Within GGA-PBEsol, a neutral Pd-on-Bi antisite in Pd9ZnBi2 (P4/mmm) (24-atom cell, from the pure elements) is found to have a defect formation enthalpy ΔHf of 1.43 eV.